Simulation summary

| formula | symmetry | system | expt. | method | remark | result |
|---|---|---|---|---|---|---|
| Te | Pm-3m | - | - | DFT (LDA) | - | DOS near EF (about ±0.4 eV) 0.577 states/eV per atom |
| ilmenite TiFeO3 | R-3 | +1% uniaxial strain along [0001] | - | SevenNet-0 (machine-learned potential) | - | strain energy Es 0.401 meV per atom; uniaxial stress (tension positive) 1.195 GPa |
| Hf2CN | R-3m | -1% biaxial strain in the (0001) plane | - | MACE-MPA-0 (machine-learned potential) | - | strain energy Es 4.402 meV per atom; mean in-plane normal stress in the tension-positive convention -5.902 GPa |
| Cu2CdTiS4 | I-42m | -2.25% biaxial strain in the (110) plane | - | DFT-PBE | - | strain energy Es 6.598 meV per atom; mean in-plane normal stress in the tension-positive convention -2.123 GPa |
| cubic ScF3 | - | - | - | PET-OMAD-S (machine-learned potential) | - | modulus of rigidity (Hill average) 41.97 GPa; VRH-averaged elastic modulus E 109.5 GPa; C11 245.9 GPa; C12 16.74 GPa; C44 18.08 GPa; ν (Hill average) 0.304 |
| monoclinic ScGaAl2N4 | Pm | +4.5% equibiaxial strain in (010), other strain components zero | - | DFT (r2SCAN) | - | strain energy Es 59.40 meV per atom; mean in-plane normal stress in the tension-positive convention 16.72 GPa |
| TlAlCO | P63mc | - | - | MACE-MPA-0 (machine-learned potential) | - | minimum optical phonon frequency ω_min at the Γ point (imaginary modes negative) 34.99 1/cm |
| monoclinic CuMn2AsSe4 | Cm | ε_biax = +2% in the (001) plane | - | DFT-PBEsol | - | unit-cell edge length a 14.17 angstrom; b-axis lattice constant 4.111 angstrom; c-axis length 6.319 angstrom; mass density 5.125 g/cm3; average nearest-neighbour interatomic distance 2.412 angstrom; shortest Mn–neighbor distance in the first coordination shell 2.416 angstrom |
| TlSe-type TlInTe2 | - | [100]–[001] shear strain: +1.5% | - | DFT-PBEsol | - | electron effective mass m* 0.17 mₑ |
| trigonal GePbC | P3m1 | - | - | WC | - | theoretical band gap 0.00 eV |
| monoclinic ordered Zr0.5Hf0.5O2 | P21 | - | - | DFT-PBE | doubtful: it includes the strain energy of another functional's geometry | ΔEf -3.50 eV per atom |
| trigonal CsKSnF6 | P3m1 | - | - | DFT-PBEsol | without LO-TO splitting | maximum zone-center phonon frequency (no LO-TO splitting) 543 1/cm |
| rhombohedral ordered Mg0.5Zn0.5O | R-3m | - | - | DFT-PBE | doubtful: it includes the strain energy of another functional's geometry | ΔEf -1.96 eV per atom |
| LaNi2P2 | I4/mmm | +3.6% shear strain between [110] and [001] | - | DFT (r2SCAN) | - | DOS near EF (about ±0.2 eV) 0.396 states/eV per atom; strain energy Es 6.509 meV per atom; shearing stress 3.728 GPa |
| rhombohedral Y6ScInN8 | R-3m | - | - | DFT-PBEsol | - | cell volume per atom 13.7 Å3/atom |
| monoclinic Y2Sc3N5 | C2/m | ε_biax = +1.5% in the (001) plane | - | DFT-PBE | doubtful: the gap is so narrow that the bands may be crossed or inverted | theoretical minimum vertical band gap 0.608 eV |
| SnCdO2 | P4mm | - | - | HSE06@PBE | - | theoretical band gap 1.13 eV |
| GaTe | - | nanosheet, +3% in-plane uniaxial strain perpendicular to the shortest lattice vector, other dimensions fixed | - | PBE+D3(BJ) | - | strain energy Es 5.746 meV per atom; uniaxial stress (tension positive) 1.673 N/m |
| rhombohedral CdZnSeTe | R3m | - | - | DFT (LDA) | - | DOS near EF (about ±0.2 eV) 0.355 states/eV per atom; mean carrier speed at the Fermi energy 5.387 10⁵ m/s |
| Zn2SnGeO6 | C2/m | +2% uniaxial strain along [001], other dimensions held | - | DFT-PBEsol | - | theoretical band gap 1.39 eV |
| rhombohedral CuSnO3 | R-3 | - | - | DFT (LDA) | - | theoretical band gap 0.00 eV |
| GeSi2O6 | C2 | - | - | DFT-PBE | - | theoretical band gap 4.65 eV |
| cubic CaLaTi2O6 | Fm-3m | - | - | DFT-PBE | - | ν (Hill average) 0.282; longitudinal wave velocity of the polycrystalline aggregate 7.703 km s⁻¹; polycrystalline transverse sound velocity 4.243 km s⁻¹; elastic-constant Debye temperature TD 614.1 K |
| cubic InN | - | under uniaxial strain of +1.5% in the [110] direction | - | DFT-PBE | - | minimum optical phonon frequency ω_min at the Γ point (imaginary modes negative) 427.4 1/cm |
| orthorhombic In2B3N5 | Fmm2 | at 1 GPa | - | rev-vdW-DF2 | - | longest In bond length in the first coordination shell 2.062 angstrom; volume change -2.231 % |
| trigonal ZrSn2SSe5 | P3m1 | - | - | PBE+D3(BJ) | - | ΔEf -0.75 eV per atom |
| Zr2NbV2Re | C2/m | - | - | DFT-PBEsol | - | unit-cell edge length a 8.963 angstrom; b-axis lattice constant 5.272 angstrom; c-axis length 5.254 angstrom; mass density 9.109 g/cm3; average nearest-neighbour interatomic distance 2.751 angstrom; ∠(a, c) of the conventional cell 124.2 degrees |
| orthorhombic LiAuS | Fddd | ε_biax = +3% in the (100) plane | - | DFT (LDA) | - | theoretical band gap 1.06 eV |
| CoNi3O4 | P2/m | - | - | DFT-PBEsol | - | magnetic moment 0.12 μB per atom |
| rhombohedral YSc4N5 | R-3m | - | - | PET-OMAD-S (machine-learned potential) | without LO-TO splitting | maximum zone-center phonon frequency (no LO-TO splitting) 644 1/cm |
| trigonal MnVBiSb | P3m1 | at 2 GPa | - | DFT-PBEsol | - | DOS near EF (about ±0.2 eV) 0.887 states/eV per atom; degree of spin polarisation around EF 36.64 %; highest spin moment of any atom 2.958 μB |
| cubic AlN | F-43m | - | band gap 5.34 eV (zinc blende, indirect) | GW (G₀W₀@PBE) | - | theoretical band gap 4.63 eV |